Computed values

Ga$_{2}$Y$_{3}$Ge$_{3}$ (I4cm) was studied in DFT (r2SCAN), where its density of states at the Fermi level equals 0.41 per eV per atom. Within DFT (r2SCAN), Cs$_{3}$SeO$_{4}$F (I4/mcm) is found to have a conduction-band effective mass of 0.56 m₀. Within DFT (r2SCAN), Rh$_{6}$Sc$_{2}$P (Fm$\bar{3}$m) (remark: metallic, and in good metals electrons carry most of the heat) is found to have a K/μ of 3.13, a longitudinal wave velocity of 5.67 km s⁻¹, a shear sound velocity of 2.68 km s⁻¹, an average sound velocity of 3.02 km s⁻¹, a Debye temperature θ$_{D}$ of 363 K and a minimum lattice contribution to the thermal conductivity of 1.0 W/(m·K). Within DFT (r2SCAN), Mg3Pd3Zn2 (Immm) is found to have a ħω_p of 5.95 eV, a Fermi velocity v$_{F}$ (rms) of 9.14 ×10⁵ m/s, a product of electrical resistivity ρ and carrier mean free path λ of 13.3 ×10⁻¹⁶ Ω m², an ω$_{p}$,min of 4.70 eV, a maximum plasma energy ħω_p of 6.89 eV and a figure of merit ρλ along the optimal transport axis of 10.2 ×10⁻¹⁶ Ω m². K3ReS4 (Cmc21) was studied in r2SCAN+rVV10, where its spacing between the uppermost valence band and the next one of like spin equals 0.00 eV. Within DFT (r2SCAN), Cu$_{2}$BaAs$_{2}$ (P4/mmm) is found to have an electric field gradient (EFG) V$_{zz}$ at barium nuclei of -4.68 ×10²¹ V/m², an EFG asymmetry parameter η at the Ba site of 0.00, a Ba quadrupolar coupling magnitude of 26.7 MHz, a highest-frequency Ba NQR line of 13.3 MHz, an electric field gradient (EFG) V$_{zz}$ at copper nuclei of 1.12 ×10²¹ V/m² and an EFG asymmetry parameter η at the Cu site of 0.12. Within DFT (r2SCAN), Zn$_{10}$MgSr (Pmmm) is found to have a colour parameter L* of 86, a color coordinate a* of -1, a yellowness (b*) of -3 and a chroma (C*$_{ab}$) of 3. Within DFT (r2SCAN), HfY$_{2}$N$_{3}$ (Immm) is found to have an interband contribution to ε$_{2}$ at 3 eV of 1.6 and an interband contribution to ε$_{2}$ at 5 eV of 4.3. GePN$_{3}$ (P2$_{1}$) was studied in DFT (r2SCAN), where its DOS effective mass m$_{d}$* of the conduction band equals 0.58 m₀, its effective DOS N$_{c}$ (T = 300 K) equals 1.1e+19 cm⁻³, its energy separation to the next conduction band equals 0.62 eV, its m$_{h}$* equals 2.5 m₀, its DOS effective mass m*$_{DOS}$ (holes) equals 5.6 m₀ and its VB effective density of states at room temperature equals 3.3e+20 cm⁻³. Within DFT (r2SCAN), Sn$_{12}$LaCa$_{3}$ (P4/mmm) is found to have an unscreened intraband plasma energy of 5.06 eV, a minimum Drude plasma frequency over polarization directions of 5.00 eV, a lowest bulk plasmon energy of 13.31 eV, a −ε$_{1}$/ε$_{2}$ at 633 nm of 1.4, an absorptance averaged over the solar spectrum in the opaque limit of 20 % and a fraction of daylight transmitted by a 10-nm-thick film of 19 %. Within DFT (r2SCAN), Cu$_{4}$ZrY$_{3}$ (P4/mmm) is found to have an interband contribution to ε$_{2}$ at 3 eV of 7.3 and an interband contribution to ε$_{2}$ at 5 eV of 8.9. Within r2SCAN+rVV10, Bi$_{2}$In$_{6}$Pd (P$\bar{6}$2m) is found to have a real permittivity ε′ at 633 nm of -22 and a dielectric loss factor ε″ at 633 nm wavelength of 32. Within DFT (r2SCAN), Ga$_{3}$Au$_{4}$CuSr$_{2}$ (P$\bar{4}$m2) is found to have an interband contribution to ε$_{2}$ at 0.5 eV of 60, an interband contribution to ε$_{2}$ at 0.75 eV of 34, an interband contribution to ε$_{2}$ at 1 eV of 31, an interband contribution to ε$_{2}$ at 1.25 eV of 26, an interband contribution to ε$_{2}$ at 1.5 eV of 25 and an interband contribution to ε$_{2}$ at 2 eV of 15. Within DFT (r2SCAN), ZrAl3-type Pd3In (I4/mmm) is found to have an electron occupation of the 4d subshell per palladium atom of 9.4, a normalized first moment of the occupied Pd 4d projected density of states about E$_{F}$ of -2.53 eV, an electron occupation of the 5s subshell per indium atom of 1.1, a normalized first moment of the occupied In 5s projected density of states about E$_{F}$ of -6.00 eV, an electron occupation of the 5p subshell per indium atom of 1.9 and a normalized first moment of the occupied In 5p projected density of states about E$_{F}$ of -3.64 eV. Ga$_{6}$ZnSr$_{5}$S$_{15}$ (Ama2) was studied in r2SCAN shifted to the HSE06 gap, where its long-wavelength index of refraction equals 2.22, its electronic part of the relative permittivity (ε$_{el}$) equals 4.91, its refractive index at 589 nm equals 2.30, its long-wavelength Δn equals 0.013, its birefringence Δn at 589 nm equals 0.015 and its Abbe coefficient equals 20. Within r2SCAN+U, PuRhCdO$_{6}$ (P$\bar{3}$1c) is found to have a formation energy per atom of -1.73 eV atom⁻¹. CrPt6Cu5 (Immm) was studied in DFT (r2SCAN), where its ⟨q$_{Bader}$⟩(Cr) equals 1.18 e, its ⟨q$_{Bader}$⟩(Pt) equals -0.51 e and its ⟨q$_{Bader}$⟩(Cu) equals 0.38 e. Within GW (G₀W₀@r2SCAN), alpha-barium pentafluoroaluminate is found to have a calculated E$_{g}$^dir of 12.50 eV, a QP weight at the VBM of 0.82, a quasi-particle pole strength at the conduction band bottom of 0.89, a calculated fundamental gap including spin–orbit effects of 12.50 eV and a calculated E$_{g}$^dir (with SOC) of 12.50 eV. YBiTeO6 (P-31c) was studied in DFT (r2SCAN), where its incompressibility equals 129 GPa. MoZr$_{4}$C$_{5}$ (R$\bar{3}$m) was studied in DFT (r2SCAN), where its elastic stiffness C11 equals 480 GPa, its elastic stiffness C12 equals 124 GPa, its elastic stiffness C13 equals 147 GPa, its elastic stiffness C33 equals 474 GPa, its elastic stiffness C44 equals 191 GPa and its elastic stiffness C14 equals 13.6 GPa. Rh$_{4}$Ca$_{3}$P$_{4}$ (I$\bar{4}$3m) was studied in DFT (r2SCAN), where its σ$_{abs}$/V for a small spherical nanoparticle in water at λ = 400–700 nm equals 20 μm²/μm³ and its σ$_{abs}$/V for a small spherical nanoparticle in water at λ = 700–1350 nm equals 7.4 μm²/μm³. trigonal GST124 was studied in HSE06 with spin–orbit coupling, where its effective mass of holes m$_{h}$ along the highest-mass direction equals 0.62 m₀, its DOS effective mass m*$_{DOS}$ (holes) equals 0.10 m₀ and its VB effective density of states at room temperature equals 8.3e+17 cm⁻³. GaPSe$_{4}$ (C2/c) was studied in r2SCAN+rVV10, where its elastic stiffness C46 equals -0.1 GPa. La2Rh4Ge3Sb (P-4m2) was studied in DFT (r2SCAN), where its real permittivity ε′ at 633 nm equals -1.8 and its dielectric loss factor ε″ at 633 nm wavelength equals 13.